First-principles data

Crystal, Symmetry, System, Theory, Largest moment of an atom by r2SCAN+U+V [μB]
Be2Fe(PO4)2, "P-3, no. 147", element: Fe, r²SCAN+U+V (U and V by linear response), 3.59
Rb2TcOF4, "Cmcm, no. 63", element: Tc, r²SCAN+U+V (U and V by linear response), 1.56
Fe5F14, "Cmmm, no. 65", element: Fe, r²SCAN+U+V (U and V by linear response), 4.09
LiCoF4, "I41md, no. 109", element: Co, r²SCAN+U+V (U and V by linear response), 3.12
rocksalt cobaltous oxide, "Fm-3m, no. 225", element: Co, r²SCAN+U+V (U and V by linear response), 2.64
CsFe2OCl5, "P4/mmm, no. 123", element: Fe, r²SCAN+U+V (U and V by linear response), 3.62
perovskite KCoF3, Pm-3m, element: Co, r²SCAN+U+V (U and V by linear response), 2.65
CuCrF6, "R-3, no. 148", element: Cu, r²SCAN+U+V (U and V by linear response), 2.37
AgNiF3, "Cmcm, no. 63", element: Ni, r²SCAN+U+V (U and V by linear response), 1.77
K2CoPdF6, "P4/mmm, no. 123", element: Pd, r²SCAN+U+V (U and V by linear response), 2.63
Mn4AsCl5, P2/m, element: Mn, r²SCAN+U+V (U and V by linear response), 4.52
goethite (iron(III) oxide-hydroxide), -, -, r²SCAN+U+V (U and V by linear response), 3.97